DFT results

AlBNP (space group P3m1); DFT-PBEsol; calculated widest DOS gap near the Fermi level EF: 1.123 eV; calculated energy gap between occupied and unoccupied states: 1.123 eV